DFT results

crystal, system, functional, remark, "log10(r_net / s⁻¹) per site at 150 °C, competing reactions neglected", "log10(r_net / s⁻¹) per site at 250 °C, competing reactions neglected", "log10(r_net / s⁻¹) per site at 350 °C, competing reactions neglected"
amorphous SiO2 with 4.1 OH/nm², "reaction O-[C5H13O2Si]* + HfCp(NMe2)3 → O-Hf(C5H5)(NMe2)2* + [C5H13O2Si]NMe2 (HfCp(NMe2)3 = (cyclopentadienyl)tris(dimethylamido)hafnium) at a full inhibitor layer of trimethoxy(propyl)silane (bound by Si(nPr)(OMe)3 + H* → SiC5H13O2* + CH4O; 2.8 per nm²), less one molecule per cell,, surface cell area 1.45 nm², p = 10 Pa", transition-state theory on ωB97M-V//r2SCAN+rVV10, not checked against measurements; an unconfirmed saddle; one patch of a glass that a learned potential made; the separated products may be too high; the slab has a lower form; with estimated vibrations, -22.0, -18.8, -16.5